Simulation summary

Compound	Symmetry	Case	Theory	Remark	Result
4H-SiC	-	V(Si)–F(i) complex, at the k site of Si, total magnetic moment 1 μ_B for q = -2 and 0 μ_B for q = -3	HISS	such values missed their lab check	E_abs for electron photoemission to the conduction band from q = -3 (vertical) 0.89 eV; vertical transition energy for radiative hole capture, initial charge state -3 2.79 eV
α-Al2O3	R-3c	interstitial Cu, net spin 1 μB at charge 0 and 0 μB at charge -1, in a metastable form at charge 0	r²SCAN	one charge is never the lowest (negative U); such energies were too low in their lab check	E_abs for electron photoemission to the conduction band from q = -1 (vertical) 3.60 eV; vertical transition energy for radiative hole capture, initial charge state -1 3.55 eV
C-type Y2O3	-	Ge(Y) defect, on Y bonded to 6 O at 2.28 Å on average, magnetization 0 μB per cell at charge +1 and 1 μB per cell at charge 0	HISS	one charge is never the lowest (negative U); such values missed their lab check	E_abs for electron photoemission to the conduction band from q = 0 (vertical) 4.22 eV